Q: What does r²SCAN on r²SCAN+rVV10 geometries give for an unsupported 6-cation-layer HfO2 (100) slab cleaved from the cubic Fm-3m phase (after adsorption of 2 H2O per 25 Å² on each of the two surfaces) (remark: not checked against measurements; the film left that phase as it relaxed, and what it became depends on the search)?
A: The excess energy per surface area (mean of both faces, relative to the crystal and free H2O at 0 K) is -0.646 J/m² and the energy relative to the bulk monoclinic (P21/c) phase and free H2O at 0 K is 62.5 meV per cation.

Q: What does r²SCAN+rVV10 give for a polar o-phase (Pca21) Hf0.5Zr0.5O2 (101) film with 8 layers of metal ions and vacuum on both sides (polar c axis, alternating Hf and Zr planes, 1 O adsorbed as peroxide on each surface per 37 Å² cell) (remark: not checked against measurements; includes the effect of the field from its faces' net charge; it may have no barrier to the lower form; only metastable)?
A: The excess energy per surface area (mean of both faces, relative to the crystal and free O2 at 0 K) is 2.030 J/m², the energy relative to the bulk monoclinic (P21/c) phase and free O2 at 0 K is 621.4 meV per cation and the energy above the lowest structure found for this film is 14 meV per cation.